First-principles data

BaSi2 (P6/mmm), at 0.5 GPa; SevenNet-0 (machine-learned potential); minimum optical phonon frequency ω_min at the Γ point (imaginary modes negative): -34.37 1/cm
BaGa2H2 (P-3m1), +3% strain along [0001], no Poisson relaxation; DFT-r2SCAN; minimum optical phonon frequency ω_min at the Γ point (imaginary modes negative): 90.63 1/cm
γ-N5P3 (Imm2), at 4 GPa; DFT-PBEsol; minimum optical phonon frequency ω_min at the Γ point (imaginary modes negative): 262.9 1/cm; direction-averaged optical dielectric constant: 5.430; direction-averaged n(0): 2.330
AgAl2Ti (Fm-3m); DFT-PBE; minimum optical phonon frequency ω_min at the Γ point (imaginary modes negative): 146.1 1/cm
GeS2Sb2Te2 (R3m), +1% biaxial strain parallel to (0001); rVV10; minimum optical phonon frequency ω_min at the Γ point (imaginary modes negative): 35.41 1/cm
GeP8Si4Sn (Pm); PET-OMAD-S (machine-learned potential); minimum optical phonon frequency ω_min at the Γ point (imaginary modes negative): -145.8 1/cm
Se2W (P63/mmc), at the lattice parameters of WS2; rev-vdW-DF2; minimum optical phonon frequency ω_min at the Γ point (imaginary modes negative): 40.31 1/cm
Co7Si4 (P-6m2); MACE-MPA-0 (machine-learned potential); minimum optical phonon frequency ω_min at the Γ point (imaginary modes negative): 85.62 1/cm
CdMg2Sb2 (P-3m1); MACE-MPA-0 (machine-learned potential); minimum optical phonon frequency ω_min at the Γ point (imaginary modes negative): 50.65 1/cm
B2 YZn, +1% biaxial strain parallel to (111); DFT (LDA); minimum optical phonon frequency ω_min at the Γ point (imaginary modes negative): 143.8 1/cm
BiCl4Cu (R-3m); PET-MAD-S 1.6 (machine-learned potential); minimum optical phonon frequency ω_min at the Γ point (imaginary modes negative): -86.99 1/cm
MgAg2In (Fm-3m), on the lattice of LiAg2In; CHGNet 0.3.0 (machine-learned potential); minimum optical phonon frequency ω_min at the Γ point (imaginary modes negative): 83.32 1/cm
SnSeTe, sheet; DFT-PBE; minimum optical phonon frequency ω_min at the Γ point (imaginary modes negative): 24.51 1/cm
chalcopyrite As2BeSn; DFT-PBEsol; minimum optical phonon frequency ω_min at the Γ point (imaginary modes negative): 75.47 1/cm
YbMg2Sb2 (P-3m1), +1.5% biaxial strain in the (0001) plane, other dimensions held; PET-OMat-S (machine-learned potential) (remark: doubtful: it relaxed to a cell whose proportions differ from the given one's by over 8%); minimum optical phonon frequency ω_min at the Γ point (imaginary modes negative): 82.00 1/cm
AgCl6Cs2Sc (Fm-3m); DFT-PBEsol; minimum optical phonon frequency ω_min at the Γ point (imaginary modes negative): 41.59 1/cm
CoNiAl3 (R3m); EAM (force field); minimum optical phonon frequency ω_min at the Γ point (imaginary modes negative): 102.2 1/cm
PbSnSe2 (R-3m); DFT-PBE; minimum optical phonon frequency ω_min at the Γ point (imaginary modes negative): -38.98 1/cm
ordered W0.5Mo0.5O3 (P4mm); DFT-PBEsol; minimum optical phonon frequency ω_min at the Γ point (imaginary modes negative): -410.3 1/cm
CuPt3 (Pmmm); MEAM (force field); minimum optical phonon frequency ω_min at the Γ point (imaginary modes negative): 87.87 1/cm
3R-CuInO2; DFT-PBEsol; minimum optical phonon frequency ω_min at the Γ point (imaginary modes negative): 125.1 1/cm
AlNi2W (Fm-3m), at 12 GPa; PET-OMAD-S (machine-learned potential); minimum optical phonon frequency ω_min at the Γ point (imaginary modes negative): 163.2 1/cm
AlPS4 (P-42c), +2% biaxial strain parallel to (001); PBE+D3(BJ); minimum optical phonon frequency ω_min at the Γ point (imaginary modes negative): 70.72 1/cm
Al4Ba (I4/mmm); PBE+D3; minimum optical phonon frequency ω_min at the Γ point (imaginary modes negative): 75.58 1/cm
Hf2SSe3 (P3m1); MACE-MPA-0+D3(BJ) (machine-learned potential); minimum optical phonon frequency ω_min at the Γ point (imaginary modes negative): 23.26 1/cm
wurtzite BeS (P63mc), at 20 GPa; DFT-PBE; minimum optical phonon frequency ω_min at the Γ point (imaginary modes negative): 149.7 1/cm; direction-averaged optical dielectric constant: 5.593
ordered Ta0.5Nb0.5 (Cmmm); SevenNet-l3i5 (machine-learned potential); minimum optical phonon frequency ω_min at the Γ point (imaginary modes negative): 99.62 1/cm
HfNbC2 (P4/mmm), +1.5% biaxial strain in the (001) plane; DFT-PBEsol; minimum optical phonon frequency ω_min at the Γ point (imaginary modes negative): 185.6 1/cm
CrNaS4Te (P2/m); PET-OMat-S (machine-learned potential); minimum optical phonon frequency ω_min at the Γ point (imaginary modes negative): 81.85 1/cm
ordered Sn0.5Si0.5O2 (Cmmm), -3% biaxial strain parallel to (001); DFT-PBEsol; minimum optical phonon frequency ω_min at the Γ point (imaginary modes negative): 116.1 1/cm; direction-averaged optical dielectric constant: 3.985
oldhamite (CaS), +0.75% biaxial strain parallel to (001); DFT-PBE; minimum optical phonon frequency ω_min at the Γ point (imaginary modes negative): 203.4 1/cm; direction-averaged optical dielectric constant: 4.998; direction-averaged n(0): 2.236; Δn (ne − no): 0.007
ZrCoAs (F-43m); DFT-r2SCAN; minimum optical phonon frequency ω_min at the Γ point (imaginary modes negative): 220.3 1/cm